DFT results

At the optB88-vdW level, nickel at the platinum position (8-fold site) in Pt2AuZn7 intermetallic (#156) (sublattice concentration 1/6) shows a density of states within about 0.4 eV of the Fermi level of 0.322 states/eV per atom.
According to r2SCAN, a neutral tantalum vacancy in zirconium titanium tantalum germanide ZrTi2TaGe2 (#99) (24 atoms per supercell) has a density of states within about 0.4 eV of the Fermi level of 0.748 states/eV per atom.
According to AM05+SOC, La4PoTe3 (Pm-3m) has a density of states within about 0.4 eV of the Fermi level of 0.729 states/eV per atom.
At the PBEsol level, scandium at the aluminum position in tau-MnAl (sublattice concentration 1/16) shows a density of states within about 0.4 eV of the Fermi level of 0.630 states/eV per atom, a spin polarisation near the Fermi level of -42.50 %, a net spin moment of the cell of 35.55 μB and a largest spin moment on one atom of 2.317 μB.
At the r2SCAN level, Ti3Cu3S8 (R-3m) shows a density of states within about 0.4 eV of the Fermi level of 0.377 states/eV per atom, a shear modulus (Hill average) of 27.17 GPa, a Young's modulus (Hill average) of 74.46 GPa, an elastic constant C11 of 152.2 GPa, an elastic constant C12 of 68.18 GPa and an elastic constant C13 of 65.47 GPa.
At the LDA level, nickel at the aluminum position (11-fold site) in Cu2Al3 intermetallic (#164) (sublattice concentration 1/18) shows a density of states within about 0.4 eV of the Fermi level of 0.247 states/eV per atom.
According to r²SCAN+D3(BJ), neutral antisite gold on the copper sublattice in AuCu4 intermetallic (#12) (30 atoms per supercell) has a density of states within about 0.4 eV of the Fermi level of 0.269 states/eV per atom.
At the N12-SX level, a neutral yttrium vacancy in LaYSeS (#160) (28 atoms per supercell) shows a density of states within about 0.4 eV of the Fermi level of 0.315 states/eV per atom.
According to PBEsol, a neutral magnesium interstitial in Ba3SrMg8 intermetallic (#160) (48 atoms per supercell) has a density of states within about 0.4 eV of the Fermi level of 0.839 states/eV per atom.
At the optB88-vdW level, neutral interstitial nitrogen in niobium germanide Nb2Ge (#140) (24 atoms per supercell) shows a density of states within about 0.4 eV of the Fermi level of 0.667 states/eV per atom.
According to PBEsol, Ru2PtNiAl4 (R-3m) has a density of states within about 0.4 eV of the Fermi level of 0.384 states/eV per atom.
At the AM05+U level, BaEuCu2Ga4 (Amm2) shows a density of states within about 0.4 eV of the Fermi level of 0.450 states/eV per atom, a spin polarisation near the Fermi level of 0.21 % and a largest spin moment on one atom of 6.770 μB.
At the PBEsol level, tin at the bismuth position (5-fold site) in Ba2SrPd4Bi3 intermetallic (#21) (sublattice concentration 1/9) shows a density of states within about 0.4 eV of the Fermi level of 0.484 states/eV per atom.
At the r2SCAN level, palladium at the platinum position in Ta4Pt intermetallic (#87) (sublattice concentration 1/5) shows a density of states within about 0.4 eV of the Fermi level of 0.729 states/eV per atom.
According to LAK, CaIrGa6 intermetallic (#123) has a density of states within about 0.4 eV of the Fermi level of 0.303 states/eV per atom.
At the HSE12s level, gallium at the aluminum position in Ti3Ir2NiAl3 intermetallic (#189) (sublattice concentration 1/9) shows a density of states within about 0.4 eV of the Fermi level of 0.163 states/eV per atom.
At the PBEsol level, zinc at the cobalt position in cobalt hafnium silicide Co2HfSi2 (#139) (sublattice concentration 1/10) shows a density of states within about 0.4 eV of the Fermi level of 0.566 states/eV per atom.
According to r²SCAN+SOC, a neutral platinum vacancy (site 4 of 4) in Sr3YPt8 intermetallic (#8) (36 atoms per supercell) has a density of states within about 0.4 eV of the Fermi level of 0.562 states/eV per atom.
According to TM, YAlSn2 intermetallic (#123) has a density of states within about 0.4 eV of the Fermi level of 0.471 states/eV per atom.
According to optB88-vdW, Y4RuIr intermetallic (#15) has a density of states within about 0.4 eV of the Fermi level of 0.846 states/eV per atom.
At the HSE06 level, W2P3 (C2/m) shows a density of states within about 0.4 eV of the Fermi level of 0.258 states/eV per atom.
At the HSE06 level, anti-NiAs-type NbN shows a density of states within about 0.4 eV of the Fermi level of 0.146 states/eV per atom.
At the HSE06 level, P substituting for C in Sc8C2N3 (C2/m) (1 in 4) shows a density of states within about 0.4 eV of the Fermi level of 0.329 states/eV per atom.
At the rVV10 level, lead at the bismuth position in platinum bismuth selenide Pt2BiSe3 (#166) (sublattice concentration 1/4) shows a density of states within about 0.4 eV of the Fermi level of 0.452 states/eV per atom.
At the vdW-DF-C09 level, HfTiSSe2Te (#6) shows a density of states within about 0.4 eV of the Fermi level of 0.289 states/eV per atom.
At the HSEsol level, a neutral zirconium vacancy (site 1 of 3) in hafnium zirconium niobium nitride HfZr3NbN5 (#160) (30 atoms per supercell) shows a density of states within about 0.4 eV of the Fermi level of 0.269 states/eV per atom.
According to PBEsol, lead at the gallium position (5-fold site) in Ca2Zn4Ga3Al intermetallic (#21) (sublattice concentration 1/9) has a density of states within about 0.4 eV of the Fermi level of 0.318 states/eV per atom.
At the PBEsol level, In3AsSb2 (Cm) shows a density of states within about 0.4 eV of the Fermi level of 0.368 states/eV per atom.
According to PBEsol, Sc3Rh intermetallic (#62) has a density of states within about 0.4 eV of the Fermi level of 1.047 states/eV per atom, a shear modulus (Hill average) of 24.83 GPa, a Young's modulus (Hill average) of 67.36 GPa, a Poisson's ratio (Hill average) of 0.356, a longitudinal speed of sound in a polycrystal of 4.824 km/s and a transverse speed of sound in a polycrystal of 2.278 km/s.
According to r2SCAN, the zirconium titanium cobalt selenide Zr3Ti3CoSe2 (#189) has a density of states within about 0.4 eV of the Fermi level of 0.743 states/eV per atom.
According to r²SCAN+SOC, Sc3Pt2Al (C2/m) has a density of states within about 0.4 eV of the Fermi level of 0.568 states/eV per atom.
At the HSE06 level, Sr2MgGa7 intermetallic (#115) shows a density of states within about 0.4 eV of the Fermi level of 0.214 states/eV per atom.